•Ga≡N3 defect near the HfO2/GaN(0001) interface, 0.7 Å into the GaN from interface 1, the Ga face, (0001), of GaN against HfO2, total charge 0, reaction: Ga-H → bare Ga + H on a nearby anion by HISS (remark: one path at one site in one model; the products have a lower arrangement; not checked against measurements) -> reverse barrier 0.24 eV, ΔE_rxn 2.30 eV
Si2N2O on Si(001), N atom (bonded to 3 Si at 1.69 to 1.78 Å; 4.3 Å from the defect's centre; 1.7 Å into the amorphous Si2N2O from the interface) at an N vacancy (charge +1; 0.7 Å into the amorphous Si2N2O from the interface) in a stack by PBEsol ΔSCF on HSE06 geometries (remark: atoms' shifts narrowly missed their lab check; one small model of the interface; atoms move off their sites) -> N 1s CLS, screening part (ref. mean line inside defect-free a-Si2N2O) -0.20 eV